Simulation summary

- SrSiS3 in Pm-3m: hybrid DFT (HSE06) mean atomic volume 19.8 Å³/atom
- Ga2ZnSiAs4 in I-42m: hybrid DFT (HSE06) mean atomic volume 22.3 Å³/atom
- ZrWMo2S6Te2 in Cm: PET-MAD-S 1.6 (machine-learned potential) (remark: doubtful: it includes the strain energy of another functional's geometry) energy of mixing ΔE_mix (reference states: W3ZrS6Te2 and Mo3ZrS6Te2, both in space group Imm2) 6.492 meV/atom
- PtSCl2 in P-1: DD-RSH-CAM theoretical band gap 3.50 eV